α-cristobalite SiO2(101) surface with 4.9 single silanol groups per nm², band of the bend of CH bonded to two C and Ru (mixed with the C-C stretch of CH bonded to two C and Ru; the 4th highest in wavenumber of 5 such; 2 modes per cell) at the reacting site before the step O-Ru(C5H5)* + HCOOH → O-Ru(O2CH)* + CpH (earlier: RuCp2 binds at O-H and loses Cp as CpH), simulation cell of 1.6 nm² by rev-vdW-DF2 (remark: not checked against measurements) → infrared intensity (per cell, field normal to the surface) 67 km/mol